First-principles data

formula & case & method & remark & separation between the lead atom and each of its 3 nearest carbon atoms [Å] & Pb–C bond-stretching force constant (3 nearest C neighbours) [eV/Å²] & Pb–C distance (4th nearest C atom) [Å] & spring constant along the line from lead to the 4th closest carbon atom [eV/Å²] \\
\hline
4H-SiC & Pb_{Si}, 4H polytype, Si(h) site, q = 0 & HSE & from a small supercell, whose images affect the defect strongly & 2.12 & 13.0 & 2.14 & 12.0 \\